Computed values

crystal & symmetry & theory & remark & result & observed \\
\hline
ordered Cd0.5Hg0.5S & P3m1 & PET-OMat-S (machine-learned potential) & - & single-crystal elastic constant C44 14.34 GPa & - \\
ordered GeS1.5Se0.5 & P3m1 & PET-OMAD-S+D3(BJ) (machine-learned potential) & - & single-crystal elastic constant C44 16.73 GPa & - \\
Zn3SSe2 & I-4m2 & Stillinger-Weber (force field) & - & single-crystal elastic constant C44 39.63 GPa; Poisson's ratio (Hill) 0.315; speed of sound (longitudinal, polycrystalline) 4.945 km/s; transverse sound velocity vt of the polycrystalline aggregate 2.572 km/s; elastic Debye temperature θD 306.3 K & - \\
ordered In0.4Ga0.6P & R3m & GFN1-xTB (tight binding) & - & single-crystal elastic constant C44 29.02 GPa & - \\
Bi2O2Se & I4/mmm & SevenNet-0 (machine-learned potential) & - & single-crystal elastic constant C44 11.30 GPa & - \\
Mn & Fm-3m & PBE & doubtful & single-crystal elastic constant C44 174.2 GPa; Poisson's ratio (Hill) 0.300; speed of sound (longitudinal, polycrystalline) 7.322 km/s; transverse sound velocity vt of the polycrystalline aggregate 3.915 km/s; elastic Debye temperature θD 590.2 K & Mn (I-43m): Poisson's ratio = 0.24 (polycrystal, derived from measured elastic moduli), longitudinal speed of sound = 5.56 km/s (298 K), Debye temperature = 410 K (low-temperature value); Mn (complex cubic, I-43m): transverse speed of sound = 3332 m/s (polycrystal) \\
Fe2ScYO6 & P-3m1 & MACE-MPA-0 (machine-learned potential) & - & single-crystal elastic constant C44 89.32 GPa & - \\
wurtzite AlAs & - & SevenNet-l3i5+D3(BJ) (machine-learned potential) & - & single-crystal elastic constant C44 24.67 GPa; Poisson's ratio (Hill) 0.321; calculated Vickers hardness (empirical relation) 4.486 GPa; speed of sound (longitudinal, polycrystalline) 5.511 km/s; transverse sound velocity vt of the polycrystalline aggregate 2.827 km/s; elastic Debye temperature θD 332.7 K & AlAs (F-43m): longitudinal speed of sound = 5.7 km/s (approximate, derived from GaAs/AlAs superlattice line frequencies with elastic model, along growth axis, Raman folded acoustic phonons); AlAs (sphalerite, F-43m): microindentation hardness = 500 kgf/mm², or 4.9 GPa, Debye temperature = 417 K; AlAs (zincblende, F-43m): Poisson's ratio = 0.3 \\
GaCa2Li & Fm-3m & PBEsol & - & single-crystal elastic constant C44 30.22 GPa; Poisson's ratio (Hill) 0.203; speed of sound (longitudinal, polycrystalline) 4.885 km/s; transverse sound velocity vt of the polycrystalline aggregate 2.983 km/s; elastic Debye temperature θD 333.1 K & - \\
Fe2Mn & P-3m1 & MACE-MPA-0 (machine-learned potential) & - & single-crystal elastic constant C44 67.57 GPa; Poisson's ratio (Hill) 0.220; speed of sound (longitudinal, polycrystalline) 5.123 km/s; transverse sound velocity vt of the polycrystalline aggregate 3.068 km/s; elastic Debye temperature θD 453.4 K & - \\
AlTiCN & P4/mmm & PET-OMat-S (machine-learned potential) & - & single-crystal elastic constant C44 141.9 GPa; Poisson's ratio (Hill) 0.253; speed of sound (longitudinal, polycrystalline) 10.01 km/s; transverse sound velocity vt of the polycrystalline aggregate 5.756 km/s; elastic Debye temperature θD 895.5 K & - \\
NiRu5Ta2Ti2 & P4mm & PET-OMat-S (machine-learned potential) & - & single-crystal elastic constant C44 85.15 GPa; Poisson's ratio (Hill) 0.314; speed of sound (longitudinal, polycrystalline) 5.446 km/s; transverse sound velocity vt of the polycrystalline aggregate 2.836 km/s; elastic Debye temperature θD 384.9 K & - \\
TiWRu2 & P4/mmm & PET-OMat-S (machine-learned potential) & - & single-crystal elastic constant C44 121.0 GPa; Poisson's ratio (Hill) 0.311; speed of sound (longitudinal, polycrystalline) 5.683 km/s; transverse sound velocity vt of the polycrystalline aggregate 2.976 km/s; elastic Debye temperature θD 403.8 K & - \\
NbTiB2 & P4/mmm & PET-MAD-S 1.6 (machine-learned potential) & - & single-crystal elastic constant C44 105.2 GPa; Poisson's ratio (Hill) 0.226; speed of sound (longitudinal, polycrystalline) 8.031 km/s; transverse sound velocity vt of the polycrystalline aggregate 4.778 km/s; elastic Debye temperature θD 687.5 K & - \\
AlGaIn2Se6 & P-6m2 & MACE-MPA-0 (machine-learned potential) & - & single-crystal elastic constant C44 22.47 GPa & - \\
wurtzite Si0.5Ge0.5 & - & GFN1-xTB (tight binding) & - & single-crystal elastic constant C44 29.94 GPa; Poisson's ratio (Hill) 0.284; calculated Vickers hardness (empirical relation) 5.761 GPa; speed of sound (longitudinal, polycrystalline) 5.919 km/s; transverse sound velocity vt of the polycrystalline aggregate 3.251 km/s; elastic Debye temperature θD 378.5 K & - \\